According to DFT-r2SCAN, Yb4Os7Ge6 (Im-3m) has a total magnetic moment per atom of 0.00 μB/atom. At the DFT-HSE06 level, Sr3As2O4F4 (P21/c, no. 14) shows a total magnetic moment per atom of 0.00 μB/atom. According to r²SCAN+rVV10, YAsTe (Pnma, no. 62) has a total magnetic moment per atom of 0.00 μB/atom. At the r²SCAN+U+rVV10 level, MnV2F12 (P21, no. 4) (remark: the magnetic order is undecided) shows a total magnetic moment per atom of 0.33 μB/atom. At the DFT-r2SCAN level, Al4Si2C5 (P1) shows a total magnetic moment per atom of 0.00 μB/atom. At the DFT-r2SCAN level, FeGe (Immm, no. 71) shows a total magnetic moment per atom of 0.00 μB/atom. In experiments on FeGe (B20, P213), the saturation moment per atom is 0.5 μB (bulk, field-saturated helimagnet). At the r²SCAN+rVV10 level, KInSe2 (I4/mcm, no. 140) shows a total magnetic moment per atom of 0.00 μB/atom. According to DFT-r2SCAN, BaSrCeO4 (Pnma) has a total magnetic moment per atom of 0.00 μB/atom. At the DFT-PBEsol level, Hf3Zr2Hg2C2N2 (R-3m, no. 166) shows a total magnetic moment per atom of 0.00 μB/atom. According to r²SCAN0, Er8BeAl7O24 (P1, no. 1) (remark: 4f moments left out; the magnetic order is undecided) has a total magnetic moment per atom of 0.00 μB/atom. According to DFT-r2SCAN, Y7Cr8O24 (Pm, no. 6) (remark: the magnetic order is undecided) has a total magnetic moment per atom of 0.00 μB/atom. At the DFT-r2SCAN level, Ti2CuGa5 (P4/mmm, no. 123) shows a total magnetic moment per atom of 0.00 μB/atom. At the DFT-r2SCAN level, NiCu2Be2 (P4/mmm, no. 123) (remark: the magnetic order is undecided) shows a total magnetic moment per atom of 0.00 μB/atom. At the r²SCAN+rVV10 level, Pt7Te (Fm-3m) shows a total magnetic moment per atom of 0.00 μB/atom. According to HSEsol, KSrBiMoO6 (Pna21, no. 33) has a total magnetic moment per atom of 0.00 μB/atom. According to DFT-HSE06, Ho16Ga31Sb (Cm) (remark: 4f moments left out) has a total magnetic moment per atom of 0.00 μB/atom. At the r²SCAN+rVV10 level, RbFeSe2 (C2/c, no. 15) shows a total magnetic moment per atom of 0.00 μB/atom. At the DFT-r2SCAN level, Li2MgNi (P4mm, no. 99) shows a total magnetic moment per atom of 0.00 μB/atom. At the DFT (LDA) level, Nb4SiSb4 (I4/m, no. 87) shows a total magnetic moment per atom of 0.00 μB/atom. At the DFT-r2SCAN level, LiGdSiO4 (P4122, no. 91) (remark: the magnetic order is undecided) shows a total magnetic moment per atom of 0.00 μB/atom. According to DFT-r2SCAN, Zr5Ge4 (P21/c, no. 14) has a total magnetic moment per atom of 0.00 μB/atom. According to DFT-r2SCAN, PrIrH6 (R-3m, no. 166) (remark: 4f moments left out) has a total magnetic moment per atom of 0.00 μB/atom. According to DFT-r2SCAN, LaPdGa6 (P4/mmm, no. 123) has a total magnetic moment per atom of 0.00 μB/atom. According to DFT-r2SCAN, K2ZnSiSe4 (I-42m, no. 121) has a total magnetic moment per atom of 0.00 μB/atom. According to r²SCAN+rVV10, Ta7S12 (P-31m, no. 162) (remark: the magnetic order is undecided) has a total magnetic moment per atom of 0.00 μB/atom. At the r²SCANh level, Bi2MgTe4 (C2/m, no. 12) shows a total magnetic moment per atom of 0.00 μB/atom. According to DFT-PBEsol, Ti6C5O (P4/mmm, no. 123) has a total magnetic moment per atom of 0.00 μB/atom. At the r²SCAN+rVV10 level, Zn (R-3m, no. 166) shows a total magnetic moment per atom of 0.00 μB/atom. According to DFT-r2SCAN, Hf2Zr5B4N4 (R3m, no. 160) (remark: the magnetic order is undecided) has a total magnetic moment per atom of 0.04 μB/atom. According to r²SCAN+rVV10, SrNb2Se4 (P21/m, no. 11) has a total magnetic moment per atom of 0.00 μB/atom. At the r²SCAN+U level, BaSrCoUO6 (P21, no. 4) shows a total magnetic moment per atom of 0.00 μB/atom. At the DFT-r2SCAN level, Ag4Bi2O5 (Pnna, no. 52) shows a total magnetic moment per atom of 0.00 μB/atom.